Computed values

PBEsol on r²SCAN+rVV10 geometries predicts that an unsupported (011) nanosheet comprising 7 cationic layers of m-ZrO$_{2}$ (P21/c) (nothing adsorbed on either face) (remark: not checked against measurements) has an E$_{surf}$ (mean of both faces) of 1.6 J/m^2, a ΔE vs. bulk monoclinic (P21/c) of 553.2 meV per cation and a magnitude of the vacuum-level offset between the two faces of 0.37 eV.
LDA on rescaled PBEsol geometries predicts that the (5 5 -2) surface plane of Mo (space group Im-3m) (off-cut from (110), not reconstructed) (remark: not checked against measurements) has an E$_{surf}$ of 3.5 J/m^2.
PBEsol on r²SCAN+rVV10 geometries predicts that a free-standing (101) film of 3 cation layers cut from tetragonal (P42/nmc) HfO2 (indexed on a 3.6 × 3.6 × 5.2 Å cell, with 4 H2O taken up on each face per 45 Å² cell) (remark: the same calculation in r2SCAN+rVV10 missed its lab check; it may have no barrier to the lower form; only metastable) has an E$_{surf}$ (mean of both faces, relative to the crystal and free H2O at 0 K) of -0.3 J/m^2 and a ΔE per adsorbed H$_{2}$O with respect to the clean film (negative when adsorption is favored) of -1.103 eV.
PBEsol on r²SCAN+rVV10 geometries predicts that an unsupported (101) slab of rutile TiO$_{2}$ (space group P42/mnm) containing 6 cation layers (2×1 lateral supercell (A = 50 Å²), top and bottom surfaces each carrying 2 NH$_{3}$) (remark: not checked against measurements) has an E$_{surf}$ (mean of both faces, relative to the crystal and free NH3 at 0 K) of 0.3 J/m^2 and a ΔE per adsorbed NH$_{3}$ with respect to the clean film (negative when adsorption is favored) of -1.282 eV.
r²SCAN on r²SCAN+rVV10 geometries predicts that an unsupported (111) nanosheet comprising 3 cationic layers of m-Hf$_{0.5}$Zr$_{0.5}$O$_{2}$ (P21/c) (alternating Hf and Zr planes, bare surfaces) (remark: not checked against measurements) has an E$_{surf}$ (mean of both faces) of 1.4 J/m^2, a ΔE vs. bulk monoclinic (P21/c) of 709.6 meV per cation and a magnitude of the vacuum-level offset between the two faces of 0.01 eV.
r²SCAN on r²SCAN+rVV10 geometries gives an unsupported (010) thin film of β-phase (C2/m) Ga$_{2}$O$_{3}$ with a thickness of 5 cation layers (indices defined for lattice constants 12.2, 3.0, 5.8 Å, nothing adsorbed) (remark: not checked against measurements; it may have no barrier to the lower form; only metastable) an E$_{surf}$ (mean of both faces) of 1.7 J/m^2, an energy relative to the bulk β (C2/m) phase of 749.9 meV per cation and a magnitude of the vacuum-level offset between the two faces of 0.78 eV.
optB88-vdW//rev-vdW-DF2 gives the (110) surface of RhSi (space group Pnma) (outer planes as cut: Rh2/Si/Si/Rh2 at depths of 0.0/0.5/0.9/1.4 Å, axes: 5.6 × 3.1 × 6.4 Å) (remark: not checked against measurements) an E$_{surf}$ (at mid-range chemical potentials) of 2.2 J/m^2.
PBEsol on r²SCAN+rVV10 geometries predicts that the 3-cation-layer free-standing (11-20) slab of hexagonal wurtzite GaN (P63mc) (nothing adsorbed on either face) (remark: not checked against measurements) has an E$_{surf}$ (mean of both faces) of 2.0 J/m^2, an energy above the bulk wurtzite phase (P63mc) of 1163.8 meV per cation and a magnitude of the vacuum-level offset between the two faces of 0.00 eV.
r²SCAN on r²SCAN+rVV10 geometries predicts that a freestanding (100)-oriented film of θ-phase Al$_{2}$O$_{3}$ (C2/m, 6 cation layers thick) (indexed with a = 11.8 Å, b = 2.9 Å, c = 5.6 Å, (2×1) slab, each surface with 3 adsorbed H$_{2}$O per 33 Å²) (remark: the same calculation in r2SCAN+rVV10 missed its lab check) has an E$_{surf}$ (mean of both faces, relative to the crystal and free H2O at 0 K) of -0.3 J/m^2 and a ΔE per adsorbed H$_{2}$O with respect to the clean film (negative when adsorption is favored) of -0.759 eV.
r²SCAN+rVV10 gives a Pbcn SnO$_{2}$ (100) slab model (α-PbO$_{2}$ prototype, 6 cation layers, no substrate) (Miller indices referred to a 4.7 × 5.7 × 5.2 Å cell, 2 HF adsorbed per 30 Å² surface cell on each side) (remark: not checked against measurements) an E$_{surf}$ (mean of both faces, relative to the crystal and free HF at 0 K) of -0.6 J/m^2, an energy with respect to bulk rutile (P42/mnm) and gas-phase HF at 0 K of -136.7 meV per cation, an E$_{rel}$ of the parent bulk (ref. bulk rutile, P42/mnm) of 41.3 meV per cation and a ΔE per adsorbed HF with respect to the clean film (negative when adsorption is favored) of -2.543 eV.
optB88-vdW//rev-vdW-DF2 gives the (101) surface of VAl3 (space group I4/mmm) (outer planes as cut: V/Al/Al/Al at depths of 0.0/0.9/1.7/2.6 Å, axes: 3.8 × 3.8 × 8.3 Å) (remark: not checked against measurements) an E$_{surf}$ (at mid-range chemical potentials) of 2.8 J/m^2.
r²SCAN+rVV10//rev-vdW-DF2 predicts that the (110) surface plane of AlNi (space group Pm-3m) (remark: not checked against measurements) has an E$_{surf}$ of 2.0 J/m^2.